Simulation summary

## dissociative electron attachment to gas-phase CoF2(OH) forming OH⁻ and CoF2
B2GP-PLYP-D3(BJ)//ωB97X-D3(BJ) results
remark: not checked against measurements
thermochemical threshold energy at 0 K: 0.15 eV

## dissociative attachment of a free electron to an isolated SbBr molecule to form Sb⁻ and Br
r2SCAN-D4//ωB97X-D3(BJ) results
remark: not checked against measurements
thermochemical threshold energy at 0 K: 1.68 eV

## gas-phase dissociative electron attachment e⁻ + ZnEt(NH2) → Zn(NH2)⁻ + C2H5
CCSD(T)//ωB97X-D3(BJ) results
remark: not checked against measurements
thermochemical threshold energy at 0 K: 1.89 eV

## gas-phase dissociative electron attachment e⁻ + cyclopentanone → C5H7O (SMILES O=C1[CH]CCC1) + H⁻
r2SCAN-D4//ωB97X-D3(BJ) results
remark: not checked against measurements
thermochemical threshold energy at 0 K: 2.94 eV

## gas-phase dissociative electron attachment e⁻ + SnEtCl3 → SnCl3 + C2H5⁻
PBE0-D3(BJ)//ωB97X-D3(BJ) results
remark: not checked against measurements
thermochemical threshold energy at 0 K: 3.04 eV

## gas-phase dissociative ionization e⁻ + RhCp(NCMe) → Rh(NCMe) + Cp⁺ + 2 e⁻, NCMe: acetonitrile
r2SCAN-D4//ωB97X-D3(BJ) results
remark: not checked against measurements
thermochemical threshold energy at 0 K: 11.33 eV

## the gas-phase ion-pair formation e⁻ + MoO2Br2 → MoO2Br⁺ + Br⁻ + e⁻
B2GP-PLYP-D3(BJ)//ωB97X-D3(BJ) results
remark: not checked against measurements
thermochemical threshold energy at 0 K: 9.49 eV

## the gas-phase dissociative ionization e⁻ + AcOEt → CH3C(O)OCH2⁺ + CH3 + 2 e⁻, parent molecule: ethyl acetate
CCSD(T)//ωB97X-D3(BJ) results
thermochemical threshold energy at 0 K: 10.95 eV

## the gas-phase ion-pair formation e⁻ + InH(NMe2)2 → InH(NMe2)⁺ + NMe2⁻ + e⁻
ωB97M-V//ωB97X-D3(BJ) results
remark: not checked against measurements
thermochemical threshold energy at 0 K: 8.49 eV

## the gas-phase dissociative electron attachment e⁻ + SbH2F → SbHF⁻ + H
ωB97M-V//ωB97X-D3(BJ) results
remark: not checked against measurements
thermochemical threshold energy at 0 K: 1.33 eV

## dissociative electron ionisation of an isolated AlH3(C2H4) molecule into AlH3⁺, neutral C2H4 and 2 outgoing electrons
r2SCAN-D4//ωB97X-D3(BJ) results
remark: not checked against measurements
thermochemical threshold energy at 0 K: 10.67 eV

## gas-phase dissociative ionization e⁻ + Mo(NtBu)2(NMe2) → Mo(NtBu)2⁺ + NMe2 + 2 e⁻
B2GP-PLYP-D3(BJ)//ωB97X-D3(BJ) results
remark: not checked against measurements; spin-contaminated
thermochemical threshold energy at 0 K: 10.29 eV

## the gas-phase dissociative electron attachment e⁻ + MgH(NMe2) → MgH + NMe2⁻
CCSD(T)//ωB97X-D3(BJ) results
remark: not checked against measurements
thermochemical threshold energy at 0 K: 2.51 eV

## gas-phase dissociative electron attachment e⁻ + SiMe3(dmp) → SiMe3 + dmp⁻, dmp: 3-dimethylaminopropyl
ωB97M-V//ωB97X-D3(BJ) results
remark: not checked against measurements
thermochemical threshold energy at 0 K: 3.86 eV

## the gas-phase dissociative electron attachment e⁻ + MoCl2Br → MoClBr + Cl⁻
CCSD(T)//ωB97X-D3(BJ) results
remark: not checked against measurements
thermochemical threshold energy at 0 K: 0.39 eV

## the gas-phase dissociative electron attachment e⁻ + SbCl2(OMe) → SbCl2⁻ + OCH3
CCSD(T)//ωB97X-D3(BJ) results
remark: not checked against measurements; a ground state's spin is unsure
thermochemical threshold energy at 0 K: 1.33 eV

## the gas-phase dissociative ionization e⁻ + SnBr3 → SnBr2 + Br⁺ + 2 e⁻
PBE0-D3(BJ)//ωB97X-D3(BJ) results
remark: not checked against measurements
thermochemical threshold energy at 0 K: 13.29 eV

## electron-impact ion-pair formation from gas-phase CFBrI giving CFBr⁺ and I⁻
r2SCAN-D4//ωB97X-D3(BJ) results
remark: not checked against measurements
thermochemical threshold energy at 0 K: 8.13 eV

## appearance of O⁺ from gaseous AlOBr under electron impact (co-products: AlBr + 2 e⁻)
B2GP-PLYP-D3(BJ)//ωB97X-D3(BJ) results
remark: not checked against measurements
thermochemical threshold energy at 0 K: 18.05 eV

## gas-phase DI channel e⁻ + VOF2 → 2e⁻ + VOF⁺ + F
CCSD(T)//ωB97X-D3(BJ) results
remark: not checked against measurements; some of this molecule's thresholds have a large triples correction
thermochemical threshold energy at 0 K: 14.47 eV

## gas-phase ion-pair formation e⁻ + Si(NEt2)(OMe)2 → Si(NEt2)(OMe)⁺ + OCH3⁻ + e⁻
B2GP-PLYP-D3(BJ)//ωB97X-D3(BJ) results
remark: not checked against measurements
thermochemical threshold energy at 0 K: 9.02 eV

## the gas-phase ion-pair formation e⁻ + SnFCl → SnF⁺ + Cl⁻ + e⁻
ωB97M-V//ωB97X-D3(BJ) results
remark: not checked against measurements
thermochemical threshold energy at 0 K: 7.68 eV

## the gas-phase ion-pair formation e⁻ + Mg(OH)(OEt) → Mg(OEt)⁺ + OH⁻ + e⁻
PBE0-D3(BJ)//ωB97X-D3(BJ) results
remark: not checked against measurements
thermochemical threshold energy at 0 K: 10.16 eV

## dissociative ionization of gaseous BiO by electron impact to give Bi + O⁺ + 2 e⁻
B2GP-PLYP-D3(BJ)//ωB97X-D3(BJ) results
remark: not checked against measurements
thermochemical threshold energy at 0 K: 17.42 eV

## electron-impact ion-pair formation from gas-phase GeOCl giving GeCl⁺ and O⁻
r2SCAN-D4//ωB97X-D3(BJ) results
remark: not checked against measurements
thermochemical threshold energy at 0 K: 10.28 eV

## gas-phase dissociative electron attachment e⁻ + GeMeBr3 → GeBr3 + CH3⁻
B2GP-PLYP-D3(BJ)//ωB97X-D3(BJ) results
remark: not checked against measurements
thermochemical threshold energy at 0 K: 3.20 eV

## appearance of Cl⁺ from gaseous SnFCl under electron impact (co-products: SnF + 2 e⁻)
PBE0-D3(BJ)//ωB97X-D3(BJ) results
remark: not checked against measurements
thermochemical threshold energy at 0 K: 17.00 eV

## electron-impact ion-pair formation from gas-phase NbO(OH)3 giving Nb(OH)3⁺ and O⁻
r2SCAN-D4//ωB97X-D3(BJ) results
remark: not checked against measurements
thermochemical threshold energy at 0 K: 12.77 eV

## gas-phase dissociative electron attachment e⁻ + SiH3(NHtBu) → SiH3 + NHtBu⁻
CCSD(T)//ωB97X-D3(BJ) results
remark: not checked against measurements
thermochemical threshold energy at 0 K: 3.30 eV

## gas-phase dissociative electron attachment e⁻ + SiHMe → SiH⁻ + CH3
ωB97M-V//ωB97X-D3(BJ) results
remark: not checked against measurements
thermochemical threshold energy at 0 K: 2.07 eV

## dissociative electron attachment to gas-phase SO yielding O⁻ and S
ωB97M-V//ωB97X-D3(BJ) results
remark: not checked against measurements
thermochemical threshold energy at 0 K: 3.93 eV

## appearance of Br⁺ from gaseous GeCl2Br under electron impact (co-products: GeCl2 + 2 e⁻)
r2SCAN-D4//ωB97X-D3(BJ) results
remark: not checked against measurements
thermochemical threshold energy at 0 K: 13.43 eV